DFT results

| formula | case | method | remark | change in the ferromagnetic slab's spin magnetic moment on monolayer formation [μB per molecule] |
|---|---|---|---|---|
| clean Co(0001) | ordered monolayer of the phosphonic acid C12H24F3O3P (R-PO(OH)2 → RPO3H* + ½ H2, R = 12,12,12-trifluorododecyl), 4.76 × 10¹⁴ molecules/cm², 1 per cell | optB88-vdW on rev-vdW-DF2 geometries | not checked against measurements; uncertain by about 0.2 μB | 0.0 |